Calculated properties

Q: What does r2SCAN meta-GGA give for Mn substituting for Co at the coincidence interface of Si-terminated CoSi2(111) with Ta-terminated WC-type TaN(0001) (substituting on the most compressed Co site, one solute atom per 0.86 nm², matched at 7:12 surface cells, rotated by 10.9°, TaN strained by -2.2% and -2.2%) (remark: not checked against measurements; an idealized interface, with no sites tried inside the TaN)?
A: The E_seg vs. substitutional solute in bulk CoSi2 (E_seg < 0: segregation favored) is -0.08 eV.

Task: estimate the r2SCAN meta-GGA result for a Zn atom (bonded to 5 O; 2.95 Å from the defect) at interstitial H (charge -1; as H on metal; nearest metals Zn at 1.7 Å, Zn at 1.7 Å, Zn at 2.6 Å, Zn at 2.7 Å and Zn at 2.9 Å) in amorphous In-Zn oxide (In:Zn = 1:2) (remark: such values missed their lab check; a learned potential made the glass; usually not the lowest form at this charge; includes a lasting rearrangement of the glass; the sign means little, as η is near 1).
Answer: ⁶⁷Zn quadrupolar coupling constant C_Q -18.3 MHz and electric-field-gradient (EFG) asymmetry η 0.96

Q: What does rev-vdW-DF2 give for an ordered monolayer of the phosphonic acid C11H23O3P (R-PO(OH)2 → RPO3H* + H*, R = undec-10-enyl, H* on a surface anion) on pristine m-HfO2(001) (remark: not checked against measurements; the surface may rebuild to a lower form; a small difference, which magnifies errors; at one density or more, includes a rearrangement of the surface; at one density or more, protons moved, so the layer isn't quite the equation's product)?
A: The incremental reaction energy per added molecule (2.53 → 3.79 nm⁻², negative if exothermic) is -3.7 eV.

Q: What does r2SCAN meta-GGA give for interstitial H in h-BN (space group P63/mmc) (net spin 1 μB at charge 0 and 0 μB at charge -1) (remark: one charge is never the lowest (negative U))?
A: The configuration coordinate displacement ΔQ for the 0/-1 transition is 1.53 amu^½ Å and the largest shift in atomic position between the relaxed 0 and -1 charge states is 0.21 Å.

Task: estimate the LAK on r2SCAN geometries result for a Ga atom (with a share of the trapped electrons; neighbours O at 1.86, 1.92 and 1.96 Å; nearest metal Ga at 2.48 Å; 1.73 Å from the defect) at an O vacancy (charge 0; the missing O was bonded to 3 Ga; nearest metals Ga at 1.4 Å, Ga at 1.7 Å, Ga at 2.4 Å, Zn at 3.4 Å and Zn at 3.7 Å) in Ga-Zn-O in the amorphous phase (Ga:Zn at. ratio 1:2) (remark: such values missed their lab check; a learned potential made the glass; includes a lasting rearrangement of the glass; the sign means little, as η is near 1).
Answer: C_Q(⁷¹Ga) 23.1 MHz and electric-field-gradient (EFG) asymmetry η 0.96

Task: estimate the r2SCAN meta-GGA result for an O atom (bonded to 1 In, 1 Ga and 2 Zn; 3.90 Å from the defect) at interstitial H (charge +1; as a hydroxyl; nearest metals Zn at 2.6 Å, Ga at 2.8 Å, In at 2.8 Å, In at 2.8 Å and Ga at 2.9 Å) in a-In–Ga–Zn–O with cation ratio In:Ga:Zn = 2:1:3 (remark: not checked against measurements; a learned potential made the glass; includes a lasting rearrangement of the glass; without the cell's charged background, about 0.2 eV higher per unit of positive charge; with the core hole its sign may differ).
Answer: initial-state O 1s core-level binding energy shift relative to the O average in the defect-free film 0.10 eV and defect-induced initial-state shift in the O 1s binding energy of the same atom -0.08 eV

Task: estimate the r2SCAN meta-GGA result for (10-10) cleavage of hexagonal titanium diboride (space group P6/mmm, no. 191) (AlB2 prototype, cleaved along a stepped path in a 3.02 Å by 6.45 Å cell) (remark: not checked against measurements; r2SCAN probably overstates the clean faces' magnetism).
Answer: relaxed cleavage energy (sum over both faces, most stable structure found in r2SCAN) 8.61 J/m^2

Q: What does r2SCAN meta-GGA give for an O atom (bonded to 3 In and 1 Zn; 2.83 Å from the defect) at an O vacancy (charge 0; the missing O was bonded to 2 In and 2 Zn; nearest metals In at 1.4 Å, Zn at 1.7 Å, In at 2.6 Å, Zn at 2.7 Å and Zn at 3.0 Å) in In-Zn-O in the amorphous phase (In:Zn at. ratio 1:1) (remark: not checked against measurements; a learned potential made the glass; it may ionize in a larger cell; with the core hole its sign may differ)?
A: The initial-state O 1s core-level binding energy shift relative to the O average in the defect-free film is 0.19 eV and the defect-induced initial-state shift in the O 1s binding energy of the same atom is 0.07 eV.

Task: estimate the optB88-vdW on rev-vdW-DF2 geometries result for an ordered monolayer of the amine C18H39N (R-NH2 → RNH2*, R = octadecyl) on bare tetragonal SrTiO3(001), SrO-ended (3.3 molecules per nm², 1 per cell) (remark: not checked against measurements).
Answer: average reaction energy per adsorbate (uncoated surface and gas as reference, negative = favourable) -2.84 eV

Task: estimate the r2SCAN+rVV10 result for N adsorbed on clean Si(100)-p(2×2) with tilted dimers, 10.2 atoms/nm² (surface unit cell of 1.18 nm²) (remark: a rebuilt layer, which a real surface needn't reach).
Answer: mean Bader charge of lifted surface Si bonded to 2 N from the added atoms, before modification 0.32 e, mean Bader charge after the modification, lifted surface Si bonded to 2 N of the added atoms 1.21 e, mean Si–Si back-bond length before modification (intact bonds, lifted surface Si bonded to 2 added N) 2.338 Å and avg. d(Si–Si) of intact backbonds after modification (lifted surface Si bound to 2 added N) 2.478 Å

Q: What does PBEsol ΔSCF on r2SCAN geometries give for a Si-on-Hf antisite defect complexed with a Si-on-Hf antisite defect in hafnon (hafnium silicate) (charge -2, atom: O with 2 Si at 1.59 to 1.62 Å, 1.6 Å from the defect) (remark: such values missed their lab check)?
A: The ΔEB(O 1s) relative to the perfect crystal is -0.39 eV.

Task: estimate the transition-state theory with Eckart tunneling on r2SCAN-D4//ωB97X-D3(BJ) result for the gas-phase conversion of ReF6 to Re(HCOO)F5 via protonolysis by HCOOH with release of HF (remark: the same calculation in ωB97M-V missed its lab check on rates; strong spin-orbit coupling is left out).
Answer: log₁₀ of the rate coefficient in cm³ molecule⁻¹ s⁻¹ at 100 °C in the high-pressure limit -20.2, log₁₀ of the rate coefficient in cm³ molecule⁻¹ s⁻¹ at 200 °C in the high-pressure limit -19.1, log₁₀ of the rate coefficient in cm³ molecule⁻¹ s⁻¹ at 300 °C in the high-pressure limit -18.4 and log₁₀ of the rate coefficient in cm³ molecule⁻¹ s⁻¹ at 400 °C in the high-pressure limit -17.8

Q: What does ωB97M-V//ωB97X-D3(BJ) give for the gas-phase ligand exchange Ta((CH3)3CN)(N(CH3)2)3 + SiH(CH3)3 → TaH((CH3)3CN)(N(CH3)2)2 + Si(CH3)3(N(CH3)2) (remark: not checked against measurements)?
A: The ΔH‡(298 K) relative to separated reactants on the singlet surface is 43.0 kJ mol⁻¹.

Task: estimate the r2SCAN+rVV10//rev-vdW-DF2 result for the reaction NH3* + F* → NH2* + HF* on Al-terminated D023-ZrAl3(110) (remark: the same calculation in rev-vdW-DF2 missed its lab check; a lower minimum lies just before the saddle).
Answer: E_act vs. separately adsorbed reactants 1.73 eV

Task: estimate the r2SCAN+rVV10 result for the reaction O-H* + SiMe2Cl2 → O-SiMe2Cl* + HCl (first ligand exchange) on α-cristobalite SiO2(101) with 4.9 single silanols per nm² (1.63 nm² cell) (remark: not checked against measurements).
Answer: adsorption energy E_ads of the reactant (negative = exothermic) -0.54 eV, E(separated products) − E(separated reactants) -0.35 eV, reaction energy at the best site found, after byproduct desorption and relative to the separated reactants -0.50 eV, energy change on going from infinitely separated reactants to surface-bound products, before any desorb -0.59 eV and volatile by-product desorption energy 0.24 eV

Q: What does r2SCAN+rVV10 give for interstitial Mn in cubic In3AlAs4 (space group P-43m, no. 215) (alloy with ordered site occupancies)?
A: The manganese Bader net charge at a total defect charge of +2 is 0.92 e.

Q: What does r2SCAN ΔSCF on HSE06 geometries give for an O atom (bonded to 1 Si at 1.60 Å and 1 Ga at 1.80 Å with an angle of 118°; 5.2 Å from the defect's centre; 1.1 Å into the amorphous SiO2 from the interface at the Ga face (0001) of GaN) at an O vacancy with added H (charge -1; 0.9 Å into the amorphous SiO2 from the interface at the Ga face (0001) of GaN) in a stack of SiO2 on the polar planes of GaN (remark: atoms' shifts narrowly missed their lab check; one small model of the interface; atoms move off their sites)?
A: The ΔBE(O 1s) vs. the interior mean of defect-free amorphous SiO2 is -1.82 eV.

Task: estimate the RPBE//rev-vdW-DF2 result for N(CH3)2 adsorbed on Al-terminated Al3Ta(110) precovered with 8.6 O per nm² (1.4 nm² cell) (remark: the same calculation in rev-vdW-DF2 missed its lab check on clean surfaces; the surface itself rearranges; the layer rearranges into a lower form than its reference; the search may have missed a lower arrangement of the layer).
Answer: formation energy taking CH4(g), NH3(g) and H2(g) as reference states 1.08 eV and change in adsorbate binding energy from the clean surface (positive = weakened, negative = strengthened) -0.54 eV

Q: What does DD-PBE0 on HSE06 geometries give for a substitutional Ge impurity at the Al site complexed with interstitial H in 2H-aluminum nitride (net charge -1, electron spin 1/2, roughly Cs local symmetry) (remark: this charge is never the stable one)?
A: The total spin population on the Al atoms is 0.11 electrons, the total spin population on the Ge atoms is 0.30 electrons, the total spin population on the H atoms is 0.01 electrons and the total spin population on the N atoms is 0.59 electrons.

Q: What does G0W0@ωB97X-D3(BJ)//ωB97X-D3(BJ) give for gaseous IF5 (name: iodine pentafluoride)?
A: The negative of the energy of occupied level 7 relative to vacuum, counted from the highest, degenerate levels grouped is 19.8 eV.

Task: estimate the r2SCAN on r2SCAN+rVV10 geometries result for a C atom (bonded to H and 2 C, and to Zn of the surface) of intact adsorbed Pt(MeCp)Me3 on amorphous InGaZnO4 with 6.9 OH groups/nm² (coverage = 0.86/nm2) (remark: one small patch, and a learned potential made the glass; the surface is metastable, as it has a lower form; partly dissociated, with a bond stretched by over 18%; a bond of the surface opens).
Answer: Q_Bader of C (ground state) -0.25 e, atoms-in-molecules (AIM) charge on C with the core vacancy present and its charge counted -1.30 e and increase in the adsorbate's Bader electron population with the core hole (an overestimate of the charge transfer) 0.22

Q: What does RPBE//r2SCAN+rVV10 give for the reaction Zr* + 4 F* + 2 CH3OH(g) → ZrF2(OCH3)2(g) + 2 HF(g) at the added Zr atom (originally bonded to 6 F) on β-ZrF4(100) with one additional formula unit of ZrF4 (surface unit cell of 1.54 nm²) (remark: r2SCAN+rVV10 missed its lab check on which materials etch)?
A: The overall reaction energy, normalised to the number of atoms removed is 0.72 eV.

Q: What does r2SCAN meta-GGA give for a substitutional Ge impurity at the Y site complexed with a substitutional N impurity at the O site in cubic yttrium oxide (space group Ia-3, no. 206) (q = 0, 6-fold coordinated Y site, host Y–O bond lengths 2.25–2.33 Å)?
A: The Bader charge of one O atom 2.3 Å from the defect center is -1.42 e, the Bader charge of one O atom 2.4 Å from the defect center is -1.42 e, the Bader charge of one O atom 2.5 Å from the defect center is -1.40 e, the mean QTAIM charge q(O) of 2 atoms 2.8 Å from the centre of the defect is -1.43 e, the mean QTAIM charge q(Y) of 2 atoms 2.9 Å from the centre of the defect is 2.19 e and the Bader charge of one Y atom 3.1 Å from the defect center is 2.18 e.

Q: What does HSE06 ΔSCF on r2SCAN+rVV10 geometries give for a C atom (in C2H5S; bonded to 2 H, C and S) of reacted EtSH (split into C2H5S (on Al) and H (on O)) on bare, unpassivated (1-102) surface of the α polymorph of Al2O3 (coverage = 0.82/nm2) (remark: its lab check passed, but had no case like this; other products may be lower)?
A: The EB(C 1s) (adsorbate-free surface E_vac = 0, calibrated to one experimental line) is 290.28 eV.

Task: estimate the r2SCAN+rVV10 result for a 0°-aligned MgBr2-on-GaSe heterobilayer in the AbbA CaB registry (site order bottom to top, uppercase = anion, coherently strained layers) (remark: not checked against measurements).
Answer: VBM relative to the vacuum level above (at 0.21 of the way from Γ to K) -5.891 eV, share of the VBM partial charge density in layer 1 from the bottom 97 %, share of the VBM partial charge density in layer 2 from the bottom 3 %, conduction band minimum at Γ relative to the top vacuum level -3.538 eV, contribution of layer 1 from the bottom to the conduction band minimum 98 % and contribution of layer 2 from the bottom to the conduction band minimum 2 %

Q: What does a mean-field microkinetic model on rev-vdW-DF2 (worse than guessing on published processes) give for thermal ALD of rhodium films on Rh(111) from RhF6, with Al(CH3)3 as the second reactant (doses: 10 Pa for 2 s then 100 Pa for 10 s, with 5 s purges) (remark: this model missed its lab check; no growth of Rh, with solid C favoured; that may be false, as this functional puts deposition too far uphill)?
A: The net Rh growth per cycle at 200 °C is 0.00 atoms/nm² and the net Rh growth per cycle at 300 °C is 0.00 atoms/nm².

Task: estimate the transition-state theory with Eckart tunneling on r2SCAN-D4//ωB97X-D3(BJ) result for the gas-phase conversion of SiH2I2 to SiHI2NHC(CH3)3 via protonolysis by (CH3)3CNH2 with release of H2 (remark: the same calculation in ωB97M-V missed its lab check on rates).
Answer: log₁₀ of the rate coefficient in cm³ molecule⁻¹ s⁻¹ at 100 °C in the high-pressure limit -31.8, log₁₀ of the rate coefficient in cm³ molecule⁻¹ s⁻¹ at 200 °C in the high-pressure limit -28.7, log₁₀ of the rate coefficient in cm³ molecule⁻¹ s⁻¹ at 300 °C in the high-pressure limit -26.5 and log₁₀ of the rate coefficient in cm³ molecule⁻¹ s⁻¹ at 400 °C in the high-pressure limit -24.9

Q: What does r2SCAN with HSE06 band edges + a polaron self-interaction correction give for interstitial P in luzonite Ga3AlAs4 (space group P-43m, no. 215) (ordered alloy, chemical potentials referenced to the elemental phases) (remark: a lower state may be missing; not checked against measurements)?
A: The formation energy with the Fermi level at midgap is 3.30 eV and the most stable charge state with the Fermi level at midgap is 0.00 e.

Task: estimate the r2SCAN+rVV10//rev-vdW-DF2 result for the reaction HCOOH* → HCOO* + H* on Ru(10-15) precovered with 1.8 PhEt per nm² (1.69 nm² cell, PhEt: ethylbenzene) (remark: the same calculation in rev-vdW-DF2 missed its lab check on clean surfaces' barriers; an adsorbed state may be short-lived).
Answer: barrier height from the adsorbed reactant to the transition state 0.58 eV

Task: estimate the r2SCAN+rVV10 result for Zn/Ti co-substituted AlN in the layered hexagonal phase, kept flat, with cation-site fractions of 16.7% and 16.7%, respectively (film constrained in plane to the (0001) net of the wurtzite phase, equibiaxial strain +1%, alloy modeled by one Al32Zn8Ti8N48 SQS) (remark: the same calculation in HSE06 missed its lab check).
Answer: calculated electronic band gap (counting any defect levels) 0.44 eV

Q: What does rev-vdW-DF2 give for an ordered monolayer of the phosphonic acid C10H6F17O3P (R-PO(OH)2 → RPO3H* + ½ H2, R = 1H,1H,2H,2H-perfluorodecyl) on bare WC(0001), ending in W (remark: not checked against measurements; a small difference, which magnifies errors)?
A: The incremental reaction energy per added molecule (2.28 → 2.73 nm⁻², negative if exothermic) is -3.7 eV and the incremental reaction energy per added molecule (2.73 → 3.42 nm⁻², negative if exothermic) is -3.7 eV.

Q: What does r2SCAN meta-GGA give for a hydroxyl's H at interstitial H (charge +1) in a-In–Ga–Zn–O with cation ratio In:Ga:Zn = 2:1:2 (remark: such values missed their lab check, which had only other elements; a learned potential made the glass; some sites aren't minima in HSE06; some sites include a lasting rearrangement of the glass)?
A: The absolute ²H quadrupole coupling constant C_Q, averaged over the 6 sites where the attached O is coordinated by 2 In and 1 Zn is 0.212 MHz, the absolute ²H quadrupole coupling constant C_Q, averaged over the 4 sites where the attached O is coordinated by 1 In and 1 Zn is 0.230 MHz and the absolute ²H quadrupole coupling constant C_Q, averaged over the 4 sites where the attached O is coordinated by 1 In and 2 Zn is 0.266 MHz.